DFT results

crystal; symmetry; system; functional; lattice constant a [Å]; length of lattice vector b [Å]; lattice parameter c [Å]; average bond length at the dopant site (2 nearest neighbors) [Å]; relative change in volume per atom [%]
Sc2V2O7; C2/m; S substitutional on O (S_O) (2-fold site), with 14.3% sulfur; DFT-r2SCAN; 6.804; 8.740; 5.208; 2.134; 7.422